Simulation summary

Crystal	System	Method	Remark	O 1s XPS binding energy shift (initial-state approximation) referenced to the mean of all O sites in the defect-free film [eV]	Initial-state O 1s core-level binding energy shift relative to the same atom in the defect-free structure [eV]
amorphous InGaZnO4	O atom (bonded to 2 In and 2 Ga; 3.36 Å from the defect) at an O vacancy (charge 0; the missing O was bonded to 3 In and 1 Zn; nearest metals Zn at 1.6 Å, In at 2.0 Å, In at 2.3 Å, In at 2.5 Å and Zn at 3.0 Å)	DFT (r2SCAN)	not checked against measurements; a learned potential made the glass; with the core hole its sign may differ	-0.42	-0.07